formula; space group; system; method; result
ScInS2; P63/mmc; (11-20) surface, 9.2 Å film; DFT (PBEsol); ionization potential 4.21 eV
CoHfAs; Pnma; -; r2SCAN meta-GGA; "lattice constant a 6.431 Å; lattice constant b 3.797 Å; lattice constant c 7.194 Å; density 11.81 g/cm³; mean distance to the nearest neighbour 2.481 Å; shortest distance between two atoms 2.371 Å"